Q: What does DFT (LDA) give for ZnBeSeTe in P3m1?
A: The volume per atom is 21.5 Å^3/atom.

Q: What does r²SCAN0 give for Ba3CaHf2O8 in P-3m1?
A: The calculated direct band gap is 6.312 eV.

Task: estimate the DFT-PBEsol result for Mg5NiIn in P4/mmm (+0.75% biaxial strain in the (001) plane).
Answer: calculated bandgap 0.00 eV

Q: What does DFT (r2SCAN) give for CdSnO2 in Pmm2 (at 8 GPa)?
A: The conduction-band effective mass is 0.28 mₑ.

Q: What does DFT-PBEsol give for MgCdZn2S4 in I-42m?
A: The elastic stiffness coefficient c13 is 59.07 GPa, the elastic stiffness coefficient c33 is 93.08 GPa, the elastic stiffness coefficient c44 is 33.02 GPa, the ν (Hill average) is 0.342, the longitudinal sound velocity v_l (polycrystalline) is 5.112 km/s and the transverse wave speed c_T in a polycrystalline solid is 2.503 km/s.

Task: estimate the DFT-PBEsol result for AuSn4InSb4 in P2 (at 6 GPa).
Answer: DOS within ~0.2 eV of E_F 0.474 states/eV per atom

Q: What does TASK give for HfNbRuNi in P4mm?
A: The mean Fermi velocity ⟨v_F⟩ is 3.294 10⁵ m/s.

Q: What does DFT (r2SCAN) give for SrAuAs in P-6m2 (+1.2% biaxial strain in the (0001) plane)?
A: The volume per atom is 25.4 Å^3/atom.

Task: estimate the MACE-MPA-0 (machine-learned potential) result for Lu5SbBi4 in I4/m.
Answer: Voigt–Reuss–Hill shear modulus 30.38 GPa, Hill-averaged Young's modulus 77.26 GPa, elastic stiffness coefficient c11 116.7 GPa, elastic stiffness coefficient c12 32.24 GPa, elastic stiffness coefficient c13 20.11 GPa and elastic stiffness coefficient c33 129.3 GPa

Task: estimate the DFT-PBEsol result for LaAg2SbO2Se2 in P4mm (remark: doubtful: the gap is so narrow that the bands may be crossed or inverted).
Answer: calculated bandgap 0.12 eV

Q: What does v2-sregTM give for Fe6CoGe in P4/mmm?
A: The calculated bandgap is 0.00 eV.

Task: estimate the DFT (r2SCAN) result for Ti2N2S in Cmc2_1 (+2% uniaxial strain along [001]) (remark: without LO-TO splitting).
Answer: highest Γ-point phonon frequency 784 cm⁻¹

Q: What does DFT (r2SCAN) give for GeSi4 in Imm2?
A: The volume per atom is 20.6 Å^3/atom.

Q: What does PBEsol+SOC give for NbCo2Si in Fm-3m?
A: The DOS within ~0.2 eV of E_F is 1.145 states/eV per atom, the largest on-site spin moment is 0.806 μ_B and the largest single-atom μ_orb (magnitude) is 0.041 μ_B.

Q: What does SevenNet-0 (machine-learned potential) give for Cs2NbBr2I4 in I4/mmm?
A: The volume per atom is 44.9 Å^3/atom.

Task: estimate the OFR2 result for Pt2HgSn4 in R-3m.
Answer: volume per atom 23.0 Å^3/atom

Task: estimate the DFT (r2SCAN) result for Sr4MgZn3 in I4/mmm.
Answer: ρ_calc 3.833 g/cm3, mean nearest-neighbour distance 3.389 angstrom, length of lattice vector a 7.917 angstrom and cell length c 15.78 angstrom

Task: estimate the TASK result for La2O2Cl5 in Cmmm.
Answer: DOS within ~0.2 eV of E_F 0.239 states/eV per atom

Q: What does PBEsol+SOC give for FeCoSi in P63/mmc?
A: The total magnetic moment per atom is 0.72 μ_B/atom.

Task: estimate the hybrid DFT (HSE06) result for Al3Ga5C6 in Pm (remark: doubtful: it includes the strain energy of another functional's geometry).
Answer: formation energy 0.23 eV atom⁻¹

Q: What does DFT-PBEsol give for AgAuSn in F-43m?
A: The R(589 nm) is 72.00 %, the RI at 589 nm is 1.063, the extinction coefficient at 589 nm is 3.306 and the extinction coefficient at 193 nm is 1.658.

Task: estimate the PET-OMat-S (machine-learned potential) result for Ga4N3P in Amm2.
Answer: Voigt–Reuss–Hill shear modulus 76.90 GPa, Hill-averaged Young's modulus 191.0 GPa, ν (Hill average) 0.242, empirically predicted hardness H_V 11.61 GPa, longitudinal sound velocity v_l (polycrystalline) 6.551 km/s and transverse wave speed c_T in a polycrystalline solid 3.823 km/s

Task: estimate the PET-OMat-S (machine-learned potential) result for Au8Zn3 in C2/m.
Answer: bulk modulus B_0 119 GPa

Task: estimate the hybrid DFT (HSE06) result for LaMnNP in P4/nmm (-1.5% biaxial strain in the (001) plane).
Answer: DOS within ~0.2 eV of E_F 0.089 states/eV per atom, spin polarisation of the electronic states near the Fermi level 22.02 % and largest on-site spin moment 2.138 μ_B

Task: estimate the SevenNet-l3i5 (machine-learned potential) result for Ca3Ag4In2 in C2/m (+1.2% uniaxial strain along [100]).
Answer: volume per atom 25.0 Å^3/atom

Q: What does HSE06+D3 give for 1T-PtS2 (+3% biaxial strain in the (10-10) plane, other dimensions held)?
A: The calculated direct band gap is 1.676 eV, the m_h* (harmonic average over directions) is 0.624 mₑ, the strain energy is 13.43 meV/atom and the mean biaxial stress (tension positive) is 3.761 GPa.

Q: What does DFT-PBEsol give for antiperovskite Ti3AlN (-1.5% biaxial strain in the (111) plane)?
A: The strain energy is 4.473 meV/atom and the mean biaxial stress (tension positive) is -3.372 GPa.

Q: What does DFT (r2SCAN) give for Hf2S in P6_3/mmc?
A: The volume per atom is 19.4 Å^3/atom.

Task: estimate the PET-OMAD-S (machine-learned potential) result for Ba2Zn2Pb in C2/c.
Answer: volume per atom 30.2 Å^3/atom

Q: What does DFT-PBEsol give for InAuAs2 in C2/m (+1.6% biaxial strain in the (001) plane)?
A: The DOS within ~0.2 eV of E_F is 0.249 states/eV per atom, the mean Fermi velocity ⟨v_F⟩ is 8.959 10⁵ m/s, the strain energy is 3.976 meV/atom and the mean biaxial stress (tension positive) is 1.893 GPa.

Q: What does DFT (r2SCAN) give for PtNi3Ge4 in Pm (+3% uniaxial strain along [010])?
A: The volume per atom is 14.2 Å^3/atom.

Q: What does LAK give for Ti2NbN3 in Immm (remark: doubtful: it includes the strain energy of another functional's geometry)?
A: The formation energy is -1.57 eV atom⁻¹.